DFT results

crystal & space group & system & theory & result \\
\hline
CFTS (Cu2FeSnS4) & #42 & [010], [100] shear strain component = +2.25% & r2SCAN meta-GGA & largest spin moment on one atom 3.103 μB \\
K4CdP2 & R-3m & -0.8% uniaxial strain along [11-20] & r2SCAN meta-GGA & energy relative to the unstrained cell 0.186 meV/atom; uniaxial stress, positive in tension -0.210 GPa \\
RuNiCu & #156 & - & DFT-LDA & density of states within about 0.2 eV of the Fermi level 1.134 states/eV per atom \\
Ru4Ge3Si & #146 & +1% (0001) biaxial strain & DFT (PBE) & volume 14.5 Å³/atom \\